DFT results

Ti$_2$ZrY$_3$N$_6$ (C2/m, no. 12) by WC (remark: doubtful: it includes the strain energy of another functional's geometry) => alloy formation enthalpy from the R$\bar{3}$m parent compounds YTiN$_2$ and YZrN$_2$ 15.09 meV/atom